Ga2O3 (Cmc21) / r²SCAN / density: 4.35 g/cm³ / energy above competing phases: 98 meV/atom / cohesive energy: 4.83 eV/atom [measured: Ga2O3 (C2/m): cohesive energy 4.94 eV per atom (heats of formation); Ga2O3 (α (corundum type), R-3c): density 6.4762 g/cm³ (297 K, X-ray density)]